DFT results

a-SiO$_{2}$ surface at a coverage of 4.1 OH/nm², band of the Si-O stretch of O bonded to Hf and Si (mixed with the Si-O stretch of OH bonded to Si; one mode per cell) at the reacting site before the step O-H* + O-Hf(C5H5)(NMe2)2* → (O)2Hf(C5H5)(NMe2)* + HNMe2 (earlier: HfCp(NMe2)3 binds at O-H and loses NMe2 as HNMe2), computational cell 1.5 nm² in area by rev-vdW-DF2 (remark: not checked against measurements; one small patch, and a learned potential made the glass) -> out-of-plane IR intensity per cell 41 km/mol
Si (001) (2×1 phase, H-capped elsewhere), band of the symmetric Si-H stretch of SiH3 bonded to Si (one mode per cell) at the reacting site after the step SiH3Cl(g) → SiH3* + Cl* (at the two atoms of one dimer (bare Si and bare Si)), computational cell 2.4 nm² in area by r2SCAN+rVV10 (remark: not checked against measurements; the product may have lower forms) -> out-of-plane IR intensity per cell 16 km/mol
amorphous InGaZnO4 with 6.9 OH per nm², band of the symmetric C-H stretch of CH2 bonded to C and O (3 modes per cell) at the reacting site after the step O-H* + Si(OEt)4 → O-Si(OEt)3* + EtOH, 1.2 nm² cell by rev-vdW-DF2 (remark: not checked against measurements; one small patch, and a learned potential made the glass; the product may have lower forms) -> out-of-plane IR intensity per cell 16 km/mol
β-Si$_{3}$N$_{4}$(0001) (NH$_{2}$: 6.0 nm⁻², NH: 6.0 nm⁻²), band of the rock of CH3 bonded to Si (the higher in wavenumber of 2 such; 2 modes per cell) at the reacting site after the step N-H* + SiMe2(NMe2)2 → N-SiMe2(NMe2)* + HNMe2, computational cell 1.5 nm² in area by r2SCAN+rVV10 (remark: not checked against measurements; the product may have lower forms) -> out-of-plane IR intensity per cell 1.3 km/mol